Within ωB97M-V//ωB97X-D3(BJ), the gas-phase dissociation SnCl(NMe2)2⁺ → SnCl(NMe2) + NMe2⁺ (remark: not checked against measurements; a ground state's spin is unsure; the ion is taken intact, though it has a lower isomer) is found to have a dissociation energy at 0 K of 2.51 eV.